- AuCu (I41/amd), (001) surface, 12.0 Å film: HSE (remark: doubtful: it includes the strain energy of another functional's geometry) γ_surf 1.11 J/m²
- Ni6Ge2Si (P-62m): HSE12s electronic density of states near the Fermi level (within about 0.2 eV) 0.231 states/eV per atom
- ZrNb2VN4 (Imm2): MACE-MPA-0 (machine-learned potential) enthalpy of formation -1.20 eV atom⁻¹
- Zn3S2Se (Cmc21), (110) face, d_slab = 7.6 Å: HSE12s IP 6.87 eV
- ordered ZnSn0.75Ge0.25N2 (P1): PET-OMat-S+D3(BJ) (machine-learned potential) V/N 13.1 Å^3/atom
- Ti2In (P63/mmc), (11-20) surface, 9.4 Å film: GGA-PBEsol electronic density of states near the Fermi level (within about 0.2 eV) 1.507 states/eV per atom
- ilmenite CdSnO3 (R-3), Hf substituting for Sn, 1 in 8: HSE calculated largest energy gap near the Fermi level 3.033 eV, calculated energy of the lowest unoccupied state relative to the highest occupied state 3.033 eV [experiment: undoped CdSnO3 (ilmenite, R-3): band gap 3.07 eV]
- MgPd14Sb (P4/mmm), cadmium-on-palladium substitution (Cd(Pd)) (site 1 of 5), sublattice concentration 1/28: vdW-DF-cx (remark: doubtful: it includes the strain energy of another functional's geometry) substitution energy E_sub -0.93 eV
- BaMgZn2Al2 (P-3m1), neutral aluminum vacancy defect (Vac(Al)), 24 atoms per supercell, pure elements as reference: r²SCAN+D3(BJ)+SOC (remark: doubtful) energy of formation 0.81 eV
- Zr2Ta3Si4 (P21/c), (010) face, d_slab = 3.4 Å: r²SCAN work function Φ 3.95 eV
- PbSn5S6 (C2/m): r²SCAN V/N 24.8 Å^3/atom
- CdI2 (P-3m1), sheet, 2 layers: LDA electron affinity 4.13 eV
- Ga6NPAs4 (Cm), neutral gallium vacancy defect (Vac(Ga)) (site 4 of 6), 36-atom supercell: HSE calculated largest energy gap near the Fermi level 0.752 eV, calculated energy of the lowest unoccupied state relative to the highest occupied state 0.000 eV
- corundum-type Ga2O3, germanium-on-oxygen substitution (Ge(O)), sublattice concentration 1/24: HSE calculated largest energy gap near the Fermi level 2.356 eV, calculated energy of the lowest unoccupied state relative to the highest occupied state 2.356 eV [experiment: undoped Ga2O3 (α, corundum, R-3c): band gap 5.1 eV]
- Pt2B (P63/mmc), ruthenium-on-platinum substitution (Ru(Pt)), sublattice concentration 1/16: LDA electronic density of states near the Fermi level (within about 0.4 eV) 0.530 states/eV per atom
- CdZn4O5 (I4/mmm): HSE calculated band gap E_g 1.42 eV